{"formula": "ZrAuGa", "sg": "F-43m", "case": "+0.75% uniaxial strain along [001]", "xc": "DFT-HSE06", "computed smallest direct gap [eV]": 0.988}